Within DD-r2SCAN, a lutetium-on-hafnium substitution in HfO2 (space group Pca2_1) (spin magnetic moments of 2 and 1 μB in charge states +1 and 0, respectively) (remark: the same atoms are lower as another defect; from an extrapolated curve; such barriers missed their lab check, and real ones can be far lower) is found to have a classical capture barrier from the configuration-coordinate curves (hole capture at charge 0) of 0.02 eV and a Marcus capture barrier (hole capture at charge 0) of 0.03 eV.